When Ba2CeUO6 (space group #87) is calculated with r2SCAN+U, the m_e* (∥ ab) is 2.2 m0 and the c-axis electron effective mass is 3.0 m0.